Compound & Space group & Theory & Result \\
\hline
YAl(BO3)2 & Ibam & r2SCAN+rVV10 & bulk modulus 134 GPa \\
Ba2 Fe1 Mn1 O12 Sr2 Ta2 & C2/m & r²SCAN & shear modulus 88 GPa; Young's modulus 223 GPa \\
Hf1 O4 Pb2 & Pbam & r2SCAN+rVV10 & density 8.89 g/cm³; energy above competing phases 30 meV/atom; cohesive energy 5.82 eV/atom \\
Re7 W2 Zr4 & R$\bar{3}$m & r²SCAN & bulk modulus 265 GPa \\
Cr1 O4 Rh1 Zn1 & Imma & r2SCAN+U & density 6.33 g/cm³ \\
B1 Be1 W1 & I4$_1$md & r²SCAN & shear modulus 204.9 GPa; Young's modulus 496 GPa \\
In1 Rb1 Te2 & C2/c & r2SCAN+rVV10 & energy of formation -0.87 eV/atom \\
Br5 Cs2 F1 Fe1 Rb1 & Cm & r2SCAN+U & shear modulus 7 GPa; Young's modulus 18 GPa \\